First-principles data

According to PBEsol on r2SCAN+rVV10 geometries, perovskite BaZrO3 ((111) film at -2% biaxial strain, space group P-1, pseudocubic axes a ≤ b ≤ c) (remark: not checked against measurements; its symmetry isn't settled) has a mean Born effective charge Z*aa of Ba of 2.73 e, a bb component of the Born effective charge tensor averaged over Ba sites of 2.75 e, an average Born effective charge of Ba along the c axis of 2.76 e, a mean Born effective charge Z*aa of Zr of 6.10 e, a bb component of the Born effective charge tensor averaged over Zr sites of 6.11 e and an average Born effective charge of Zr along the c axis of 6.11 e.
At the r2SCAN+rVV10 level, the reaction HfCl4 → HfCl3* + Cl* at a full inhibitor layer of aniline (bound by aniline → aniline*; 1.8 per nm²) on bare Pt(111) (1.67 nm² cell) shows a reacting Hf-Cl distance at the transition state of 3.14 Å, a reacting Hf-Pt distance at the transition state of 2.77 Å and a reacting Cl-Pt distance at the transition state of 3.68 Å.
At the transition-state theory on HSE06-D3(BJ)//r2SCAN+rVV10 with a CCSD(T) cluster correction level, the etch step (*Ge)2(*GeCl)GeCl + MeOH(g) → (*Ge)2(*GeCl)Ge(OCH3) + HCl(g) (MeOH replacing Cl) on Ge(100)-(2×1):Cl with one Cl per dimer atom (supercell cross-section 1.28 nm²) (remark: r2SCAN+rVV10 missed its lab check on barriers; the products lie above the transition state; the saddle may be that of another motion) shows a log base 10 of the number of barrier crossings per second per open site from the gas at 25 °C and 1 Torr of -4.4, a log base 10 of the number of barrier crossings per second per open site from the gas at 250 °C and 1 Torr of -2.0, a log base 10 of the number of barrier crossings per second per open site from the gas at 600 °C and 1 Torr of -0.6, a log10 k (k in s⁻¹, reaction from the adsorbed state, 25 °C) of 2.7, a log10 k (k in s⁻¹, reaction from the adsorbed state, 250 °C) of 6.7 and a log10 k (k in s⁻¹, reaction from the adsorbed state, 600 °C) of 8.9.
According to DFT (PBEsol), NiAl in #221 (equitriaxial tensile stress state) (remark: past the first instability in r2SCAN) has a σ_hyd (tensile, mean linear strain 10%) of 26.3 GPa, a σ_hyd (tensile, mean linear strain 12%) of 27.6 GPa, a σ_hyd (tensile, mean linear strain 14%) of 28.3 GPa, a σ_hyd (tensile, mean linear strain 16%) of 28.4 GPa, a σ_hyd (tensile, mean linear strain 18%) of 28.1 GPa and a σ_hyd (tensile, mean linear strain 20%) of 27.4 GPa.
According to r2SCAN meta-GGA, an O atom (bonded to 3 In at 2.11 to 2.31 Å) in non-crystalline In–Ga–Zn oxide with [In]:[Ga]:[Zn] = 5:1:3 (quenched structure 1, no defects) (remark: such values missed their lab check; a learned potential made the glass) has a C_Q (e²qQ/h) of ¹⁷O of -3.04 MHz and an EFG tensor asymmetry of 0.59.
At the HSE06-D3//r2SCAN+rVV10 level, SiMe3(NEt2) adsorbed on Si0.5Ge0.5(100)-(2×1), with one H on each dimer atom (associative (non-dissociative) adsorption at 0.82 nm⁻²) (remark: not checked against measurements; one random arrangement of the alloy) shows an adsorption energy (negative if bound) of -0.72 eV.
At the ωB97M-V//PBE0-D3(BJ) level, the gas-phase reaction VI4 + NH3 → VI3(NH2) + HI (remark: not checked against measurements) shows an enthalpy change of the reaction at 298 K of 25.0 kJ mol⁻¹, a ΔrG (298 K, 1 bar) of 18 kJ mol⁻¹, a ΔrG (500 K, 1 bar) of 11 kJ mol⁻¹ and a ΔrG (700 K, 1 bar) of 3 kJ mol⁻¹.
At the transition-state theory on PBE0-D3(BJ) level, the gas-phase reaction RuF3 + H2 → RuHF2 + HF (remark: not checked against measurements; oxidative addition wasn't searched) shows a log10(k′/s⁻¹), with k′ the pseudo-first-order rate constant at 100 Pa co-reactant and 200 °C of 0.3, a log10(k′/s⁻¹), with k′ the pseudo-first-order rate constant at 100 Pa co-reactant and 300 °C of 1.0 and a log10(k′/s⁻¹), with k′ the pseudo-first-order rate constant at 100 Pa co-reactant and 400 °C of 1.4.
According to HSE06 hybrid DFT, a Ge DB backed by three Ge atoms near the Ge(001)/Al₂O₃ interface (0.7 Å into the Ge from interface 1, the upper (001) face of Ge against Al2O3, total charge +1, reaction: Ge-H + H on an anion → bare Ge + H2) (remark: one path at one site in one model; the atom ends bonded to another, not bare; an end point may not be fully relaxed; not checked against measurements) has a reverse activation energy of 1.39 eV.
According to transition-state theory on r2SCAN+rVV10, one NH3 molecule in Si₄O₅N₂ (amorphous) (diffusion bottleneck of a single cell, in an Si8N4O4 ring, centered 1.95 Å from the closest atom of the guest-free glass, closest contact d(H–O) = 2.32 Å) (remark: not checked against measurements; a learned potential made the glass; may hold only below about 10^-3 Pa; uncertain by an order of magnitude or more; a real film may be far more permeable) has a log_10 of the 25 °C dilute-gas permeability through that cell, expressed in mol s⁻¹ m⁻¹ Pa⁻¹ of -26.4.
At the r2SCAN+rVV10 level, a freestanding HfO₂ thin film with (111) surfaces and 5 cation layers derived from the cubic P-43m structure (double-sided HF adsorption, 1 per side per 44 Å² cell) (remark: not checked against measurements; the film left that phase as it relaxed, and what it became depends on the search) shows an effective coordination number (ECoN) of cation layer 1, counted from the surface (average of the two surfaces) of 6.0, an effective coordination number (ECoN) of cation layer 2, counted from the surface (average of the two surfaces) of 6.9 and an effective coordination number (ECoN) of cation layer 3, counted from the surface (average of the two surfaces) of 6.9.
At the HSE06-D3//r2SCAN+rVV10 level, SiH3(NMe2) adsorbed on bare bixbyite In2O3(111) (associative (non-dissociative) adsorption at 0.56 nm⁻²) (remark: not checked against measurements; partly dissociated, with a bond stretched by over 18%; at best metastable, as a reacted form is lower in r2SCAN+rVV10) shows an adsorption energy (negative if bound) of -1.68 eV.